Computed values

Calculations on B2 AlRh (space group Pm-3m) with PBEsol yield a density of states N(E) averaged over approximately E_F ± 0.2 eV of 0.269 states/eV per atom, a ⟨v_F⟩ of 5.707 10⁵ m/s, a polycrystalline shear modulus in the Voigt-Reuss-Hill approximation of 100.0 GPa, a Young's modulus (Voigt–Reuss–Hill average) of 259.5 GPa, a C11 of 314.4 GPa and a C12 of 162.6 GPa.
Calculations on CdHgSbF (space group P-6m2) with PBE+D3(BJ) yield a density of states N(E) averaged over approximately E_F ± 0.2 eV of 0.191 states/eV per atom and a ⟨v_F⟩ of 6.014 10⁵ m/s.
With PBE, we obtain for HoCoCd2Ga3 (space group P-4m2) (-1.5% biaxial strain in the (001) plane) a density of states N(E) averaged over approximately E_F ± 0.2 eV of 0.836 states/eV per atom, a spin polarization around the Fermi energy of -36.65 %, a maximum site-projected spin moment of 3.591 μB, an energy relative to the unstrained structure of 3.222 meV/atom and a mean biaxial stress (tension positive) of -1.726 GPa.
With PBEsol, we obtain for a nanosheet of SnSSe (using the WSSe cell parameters) a density of states N(E) averaged over approximately E_F ± 0.2 eV of 0.628 states/eV per atom.
Calculations on rhombohedral NbSbBr (space group R3m, #160) (using the NbSbCl cell parameters) with PBE+D3(BJ) yield a density of states N(E) averaged over approximately E_F ± 0.2 eV of 0.533 states/eV per atom and a ⟨v_F⟩ of 4.200 10⁵ m/s.
With PBE, we obtain for Sr2TiMnO6 (space group P4/mmm) (+2% uniaxial strain along [100]) (remark: not the ground state; doubtful) a density of states N(E) averaged over approximately E_F ± 0.2 eV of 0.064 states/eV per atom and a spin polarization around the Fermi energy of 98.88 %.
With PBE, we obtain for tetragonal MnRuSn4 (space group I422, #97) a density of states N(E) averaged over approximately E_F ± 0.2 eV of 0.522 states/eV per atom, a spin polarization around the Fermi energy of -23.54 % and a maximum site-projected spin moment of 2.898 μB.
With r²SCAN, we obtain for AlB3N2P2 (space group P3m1) (+1.2% biaxial strain in the (0001) plane) a density of states N(E) averaged over approximately E_F ± 0.2 eV of 0.167 states/eV per atom.